Within rev-vdW-DF2//r2SCAN+rVV10, the reaction HfI4 → HfI3* + I* (with one of the surface's OH pulled off it and onto the Hf in the product's settled form) on OH-covered Cu2O(100) (5.6 bridging OH per nm²), a model for native Cu oxide (1.43 nm² of surface per supercell) (remark: r2SCAN+rVV10 missed its lab check on barriers; a lower path may exist; the saddle covers only part of the step) is found to have a TS energy relative to separated reactants of -1.09 eV. The reaction TiCl4 → TiCl3* + Cl* at a full inhibitor layer of bis(dimethylamino)dimethylsilane (bound by SiMe2(NMe2)2 → SiC4H12N* + C2H6N*; 1.1 per nm²) on bare TiN(100) (1.78 nm² cell) was studied in optB88-vdW//r2SCAN+rVV10 (remark: not checked against measurements), where its TS energy relative to separated reactants equals -2.43 eV, its activation energy Ea referenced to the adsorbed state equals 0.26 eV, its shift of the transition-state energy by the inhibitor, inhibited less uninhibited surface, each at its best site equals 0.37 eV and its adsorbed-product state energy with respect to the isolated reactants equals -2.83 eV. Within rev-vdW-DF2//r2SCAN+rVV10, the reaction C11H19O2* + H2O → Hthd + OH* at a full inhibitor layer of 2,2,6,6-tetramethyl-3,5-heptanedione (enol) (bound by Hthd → C11H19O2* + ½ H2; 1.3 per nm²) on bare Cu(111) slab (1.48 nm² of surface per supercell) (remark: r2SCAN+rVV10 missed its lab check on layers' densities and losses) is found to have a TS energy relative to separated reactants of -0.34 eV, an adsorbed-product state energy with respect to the isolated reactants of -0.37 eV, a ΔE, separated reactants → separated products of 0.37 eV and an energy required to desorb the gaseous product of 0.74 eV. The reaction O-[C4H12NSi]* + WCl5 → O-WCl4* + [C4H12NSi]Cl at a full inhibitor layer of bis(dimethylamino)dimethylsilane (bound by SiMe2(NMe2)2 + H* → SiC4H12N* + C2H7N; 2.1 per nm²) on a-SiO2 with an OH site density of 4.1 sites/nm² (1.45 nm² of surface per supercell) was studied in r2SCAN+rVV10 (remark: not checked against measurements; one patch of a glass that a learned potential made; the slab has a lower form), where its TS energy relative to separated reactants equals 1.86 eV, its activation energy Ea referenced to the adsorbed state equals 2.97 eV, its adsorbed-product state energy with respect to the isolated reactants equals 0.22 eV and its ΔE, separated reactants → separated products equals 0.21 eV. Within ωB97M-V//r2SCAN+rVV10, the reaction [C5H7O2]* + Hf(NMe2)4 → NMe2* + [C5H7O2]Hf(NMe2)3* (Hf(NMe2)4 = tetrakis(dimethylamido)hafnium) at a full inhibitor layer of acetylacetone (enol) (bound by Hacac + OH* → C5H7O2* + H2O; 3.1 per nm²), less one molecule per cell, on a-Ta2O5 with an OH site density of 4.7 sites/nm² (1.27 nm² of surface per supercell) (remark: not checked against measurements; from a constrained structure, not a true saddle; one patch of a glass that a learned potential made; the slab has a lower form) is found to have a TS energy relative to separated reactants of -1.22 eV. Within rev-vdW-DF2//r2SCAN+rVV10, the reaction [C4H11O3Si]* + Mo(CO)6 → [C4H11O3Si]Mo(CO)5* + CO at a full inhibitor layer of butyltrihydroxysilane (bound by Si(nBu)(OH)3 → SiC4H11O3* + ½ H2; 5.4 per nm²), less one molecule per cell, on bare W(110) slab (1.48 nm² of surface per supercell) (remark: not checked against measurements; from a constrained structure, not a true saddle; the reference layer relaxed to a lower form; the top may be a constrained point on the way into the layer) is found to have a TS energy relative to separated reactants of 2.48 eV. Within r2SCAN+rVV10, the reaction Mo(C6H6)2 → Mo(C6H6)* + C6H6 at a full inhibitor layer of acetic acid (bound by AcOH + NH2* → C2H3O2* + NH3; 4.3 per nm²) on amorphous Si3N4 with 4.3 NH2 and 4.3 NH per nm² (1.16 nm² cell) (remark: not checked against measurements; a structure isn't fully relaxed; from a constrained structure, not a true saddle; its edge-sharing tetrahedra may be unusually reactive; one patch of a glass that a learned potential made; the slab has a lower form; the true top may be higher) is found to have a TS energy relative to separated reactants of 0.47 eV and a shift of the transition-state energy by the inhibitor, inhibited less uninhibited surface, each at its best site of -0.79 eV. The reaction Mo(NMe2)4 → C8H23MoN4* + H* (by C-H scission; Mo(NMe2)4 = tetrakis(dimethylamido)molybdenum) at a full inhibitor layer of butanethiol (bound by BuSH → C4H9S* + ½ H2; 5.9 per nm²), less one molecule per cell, on bare Mo(110) slab (1.54 nm² of surface per supercell) was studied in r2SCAN+rVV10 (remark: not checked against measurements; a higher saddle may lie on the way; an unconfirmed saddle), where its TS energy relative to separated reactants equals 2.74 eV and its shift of the transition-state energy by the inhibitor, inhibited less uninhibited surface, each at its best site equals 6.68 eV. Within rev-vdW-DF2//r2SCAN+rVV10, the reaction O-H* + Hf(OtBu)4 → O-Hf(OtBu)3* + tBuOH (Hf(OtBu)4 = tetrakis(tert-butoxo)hafnium) at a full inhibitor layer of acetylacetone (enol) (bound by Hacac + OH* → C5H7O2* + H2O; 3.3 per nm²), less one molecule per cell, on a-HfO2 with an OH site density of 6.7 sites/nm² (1.19 nm² of surface per supercell) (remark: not checked against measurements; a surface atom is drawn up, over an unknown barrier; an unconfirmed saddle; one patch of a glass that a learned potential made) is found to have a TS energy relative to separated reactants of 1.22 eV and a shift of the transition-state energy by the inhibitor, inhibited less uninhibited surface, each at its best site of 2.72 eV. The reaction Ru(acac)2(CO)2 → Ru(acac)(CO)2* + acac* (Ru(acac)2(CO)2 = bis(acetylacetonato)dicarbonylruthenium) on bare Ru(0001) slab (1.57 nm² of surface per supercell) was studied in r2SCAN+rVV10 (remark: this method missed its lab check on barriers; a higher saddle may lie on the way; crowded by its periodic images), where its TS energy relative to separated reactants equals -3.49 eV. Within ωB97M-V//r2SCAN+rVV10, the reaction O-H* + MoCp2H2 → O-MoH2(C5H5)* + CpH (MoCp2H2 = bis(cyclopentadienyl)dihydridomolybdenum) at a full inhibitor layer of bis(dimethylamino)dimethylsilane (bound by SiMe2(NMe2)2 + H* → SiC4H12N* + C2H7N; 1.8 per nm²) on a-Al2O3 with an OH site density of 7.2 sites/nm² (1.11 nm² of surface per supercell) (remark: not checked against measurements; one patch of a glass that a learned potential made; the slab has a lower form) is found to have a TS energy relative to separated reactants of 2.11 eV, an activation energy Ea referenced to the adsorbed state of 2.80 eV, a shift of the transition-state energy by the inhibitor, inhibited less uninhibited surface, each at its best site of 1.18 eV, an adsorbed-product state energy with respect to the isolated reactants of 1.24 eV and a ΔE, separated reactants → separated products of 1.37 eV. Within optB88-vdW//r2SCAN+rVV10, the reaction N-H* + MoF6 → N-MoF5* + HF on NH2/NH3-terminated AlN(0001), with NH2 on 3/4 and NH3 on 1/4 of the topmost Al atoms (1.00 nm² of surface per supercell) (remark: r2SCAN+rVV10 missed its lab check on barriers; a lower path may exist; a proton moves first, over the path's highest saddle; other bonds change too; the polar slab has an unscreened field) is found to have a transition-state energy (relative to the separated reactants, after a proton's move) of -0.91 eV. The reaction As-As + H2O → As-OH + H-As of one molecule with one As-As bond in amorphous As2Se3 network (at one 2.57 Å bond picked for a low transition state and for a low product, with the attacked As bonded to 2 Se and 1 As, and the leaving As to 2 Se and 1 As at angles of 97° and 98° to the bond) was studied in PBE0-D3(BJ) on r2SCAN+rVV10 geometries (remark: barely checked against measurements; a learned potential made the glass; probably about 0.2 eV too low, to judge by coupled cluster on molecules; a higher saddle may lie on the way), where its relative TS energy ΔETS (w.r.t. the gas-phase reactant and guest-free glass) equals 1.04 eV and its transition-state energy above the molecule's lowest state beside the bond equals 1.37 eV. The reaction O-H* + Ru(tmm)(CO)3 → O-Ru(CO)3(tmm·H)* (Ru(tmm)(CO)3 = tricarbonyl(trimethylenemethane)ruthenium) at a full inhibitor layer of trimethoxy(propyl)silane (bound by Si(nPr)(OMe)3 + H* → SiC5H13O2* + CH4O; 2.0 per nm²), less one molecule per cell, on a-TiO2 with an OH site density of 4.1 sites/nm² (1.46 nm² of surface per supercell) was studied in HSE06-D3(BJ)//r2SCAN+rVV10 (remark: not checked against measurements; one patch of a glass that a learned potential made), where its TS energy relative to separated reactants equals 0.46 eV, its activation energy Ea referenced to the adsorbed state equals 1.38 eV, its shift of the transition-state energy by the inhibitor, inhibited less uninhibited surface, each at its best site equals 0.24 eV and its adsorbed-product state energy with respect to the isolated reactants equals -0.74 eV. The reaction Si-O + HCl → Si-Cl + H-O of one molecule with one Si-O bond in organosilicate glass (SiCOH) with CH2 as a quarter of its bridges (modelled as Si32C16O48H32) (at one 1.62 Å bond picked as typical, with the attacked Si bonded to 4 O, and the leaving O to 2 Si at an angle of 144° to the bond) was studied in rev-vdW-DF2 on r2SCAN+rVV10 geometries (remark: barely checked against measurements; the glass is a bond-switching model; probably about 0.2 eV too low, to judge by coupled cluster on molecules; the attacked bond doesn't fully break), where its relative TS energy ΔETS (w.r.t. the gas-phase reactant and guest-free glass) equals 1.44 eV and its transition-state energy above the molecule's lowest state beside the bond equals 1.76 eV. The reaction [C4H11O3P]* + Ru(tmm)(CO)3 → [C4H11O3P]Ru(tmm)(CO)2* + CO (Ru(tmm)(CO)3 = tricarbonyl(trimethylenemethane)ruthenium) at a full inhibitor layer of butylphosphonic acid (bound by BuPO3H2 + OH* → PC4H10O3* + H2O; 4.5 per nm²), less one molecule per cell, on hydroxylated monoclinic ZrO2 (-111) surface with a bridging OH density of 4.5 nm⁻² (1.33 nm² of surface per supercell) was studied in rev-vdW-DF2//r2SCAN+rVV10 (remark: not checked against measurements; from a constrained structure, not a true saddle; the reference layer relaxed to a lower form), where its TS energy relative to separated reactants equals 1.99 eV and its activation energy Ea referenced to the adsorbed state equals 2.45 eV. The reaction Si-CH3 + HBr → Si-Br + CH4 of one molecule with one Si-CH3 bond in organosilicate glass (SiCOH) with two methyl groups to three Si (modelled as Si27C18O45H54) (at one 1.85 Å bond picked for a low transition state, with the attacked Si bonded to 3 O and 1 C, and the leaving C to 3 H and 1 Si at angles of 110°, 111° and 112° to the bond) was studied in PBE0-D3(BJ) on r2SCAN+rVV10 geometries (remark: barely checked against measurements; the glass is a bond-switching model; probably about 0.2 eV too low, to judge by coupled cluster on molecules), where its relative TS energy ΔETS (w.r.t. the gas-phase reactant and guest-free glass) equals 1.26 eV and its transition-state energy above the molecule's lowest state beside the bond equals 1.62 eV.